Simulation summary

Cu<sub>5</sub>GaGe (space group Cmcm, orthorhombic) was studied in r2SCAN meta-GGA, where its cell volume per atom equals 13 Å^3/atom. CaMg3Zn8 (space group P3m1) was studied in r2SCAN meta-GGA, where its Zn–Zn nearest-neighbor distance equals 2.57 Å, its nearest-neighbour Mg–Zn distance equals 3.00 Å and its nearest-neighbour Ca–Zn distance equals 3.06 Å. Within HSE06 hybrid DFT, YbAgSe<sub>2</sub> (space group P2<sub>1</sub>2<sub>1</sub>2<sub>1</sub>, orthorhombic) is found to have a calculated energy band gap of 0.7 eV. La<sub>2</sub>(HPO<sub>3</sub>)<sub>3</sub> (space group Pnma, orthorhombic) was studied in r2SCAN meta-GGA, where its m*<sub>DOS</sub> (electrons) equals 38 m0, its effective density of states in the conduction band at room temperature equals 6e+21 cm⁻³, its energy distance from the lowest conduction band to the next equals 0.00 eV, its effective mass (holes) equals 5.1 m0, its density-of-states mass m<sub>d</sub>* for holes equals 7.9 m0 and its VB effective density of states at room temperature equals 5.5e+20 cm⁻³.